Simulation summary

We ran transition-state theory on PBEsol with r²SCAN+rVV10's prefactor on a single adsorbed iridium atom on (111)-oriented silver strained 1.5% in biaxial tension (remark: not checked against measurements; functionals disagree on its spin; only a scale, as the barrier is under 3 kT) and found that its rate per path of hopping in the easiest direction (25 °C) is 1.3e+11 s⁻¹, its rate per path of hopping in the easiest direction (100 °C) is 2.2e+11 s⁻¹, its rate per path of hopping in the easiest direction (250 °C) is 3.9e+11 s⁻¹ and its rate per path of hopping in the easiest direction (400 °C) is 5.3e+11 s⁻¹. When a Mn-for-Ga substitution complexed with a native N interstitial (Mn$_\text{Ga}$–N$_\text{i}$) in wurtzite GaN (P6$_3$mc) (charge -1, Cs symmetry, local vibrational mode: the highest of 3, mainly a stretch of N-N) is calculated with PBEsol at r²SCAN's lattice, the harmonic wavenumber is 1100 cm-1. When a Mo-for-In substitution complexed with a native O interstitial (Mo$_\text{In}$–O$_\text{i}$) in bixbyite In$_2$O$_3$ (Ia-3) (charge +1, C1 symmetry, local vibrational mode: the highest of 6, mainly a stretch of Mo-O) is calculated with r2SCAN, the share of the mode's kinetic energy (on the defect's O) is 0.58, the share of the mode's kinetic energy (on an O 2.40 Å from the defect's O) is 0.20, the share of the mode's kinetic energy (on an O 2.58 Å from the defect's O) is 0.06, the share of the mode's kinetic energy (on a Mo 1.79 Å from the defect's O) is 0.05, the share of the mode's kinetic energy (on an O 2.31 Å from the defect's O) is 0.03 and the share of the mode's kinetic energy (on an O 2.50 Å from the defect's O) is 0.03. When the dissociation of adsorbed SiBrCH$_3$ to adsorbed CH$_3$ and SiBr on Si-terminated HfSi(210) (lattice constants b < c < a) is calculated with harmonic transition-state theory on RPBE//rev-vdW-DF2, the log10 of the forward rate constant in s⁻¹ (200 °C) is -0.8, the log10 of the forward rate constant in s⁻¹ (300 °C) is 1.5, the log10 of the forward rate constant in s⁻¹ (400 °C) is 3.2 and the log10 of the backward rate constant in s⁻¹ (300 °C, per site at unit coverages) is 10.9. When a Ge-for-Al substitution complexed with a S-for-N substitution (Ge$_\text{Al}$–S$_\text{N}$) in wurtzite AlN (P6$_3$mc) (charge -1, spin 1/2, about Cs symmetry, nucleus: Al with 4 N at 1.86 to 1.91 Å, 4.79 Å from the atom with the most spin, mean of 3 alike) is calculated with DD-PBE0 on HSE06 geometries (remark: the sign means little, as η is near 1), the quadrupole coupling eQVzz/h of ²⁷Al is -2.43 MHz. When an N atom (bonded to C and N) of intact adsorbed 1,2,4-triazole on F/a-SiO$_2$ at 4.1 F atoms nm⁻² (θ = 0.69 nm⁻²) is calculated with HSE06 ΔSCF on r²SCAN+rVV10 geometries (remark: its lab check passed, but had no case like this; one small patch, and a learned potential made the glass; the surface is metastable, as it has a lower form), the core-level N 1s binding energy (from the vacuum level of the adsorbate-free surface, calibrated to one measured line) is 406.81 eV. We ran DD-RSH-CAM on a Cr-for-Ga substitution (Cr$_\text{Ga}$) in GaInO$_4$Zn (R3m) (remark: less sure for a partly filled d or f shell; the host's gap may be too wide; this method missed its lab check) and found that its transition level above valence band (+2/+1) is 0.30 eV and its transition level below conduction band (+2/+1) is 4.18 eV. When the reaction Cu(acac)2(g) + 6 Al(CH3)2Cl(g) → CuAl(s) + 2 Al(acac)(CH3)2(g) + 3 Al(CH3)Cl2(g) + 5 CH3(g) (acac: acetylacetonate) is calculated with rev-vdW-DF2 (remark: this method missed its lab check, putting depositions too far uphill), the electronic reaction energy is 3.87 eV, the reaction free energy with each gas at 1 bar (200 °C) is 1.92 eV, the reaction free energy with each gas at 1 bar (300 °C) is 1.59 eV and the reaction free energy with each gas at 1 bar (400 °C) is 1.27 eV.